FeV (No. 65) / r²SCAN / theoretical density: 7.29 g cm⁻³ / decomposition energy (negative if stable): 79 meV atom⁻¹ / cohesive energy E$_{c}$: 4.70 eV/atom / total density of states (TDOS) at E$_{F}$: 0.67 per eV per atom
CaGaHSi (No. 156) / r²SCAN / theoretical density: 3.39 g cm⁻³ / decomposition energy (negative if stable): 16 meV atom⁻¹ / cohesive energy E$_{c}$: 3.44 eV/atom